ordered KCl0.75Br0.25 (space group Pmmm), ε_biax = +2.4% in the (010) plane / WC / computed direct band gap: 4.684 eV